- β-dibarium titanate, Ti(2p3/2) photoemission peak: hybrid DFT (HSE06) binding energy from the valence band top 453.72 eV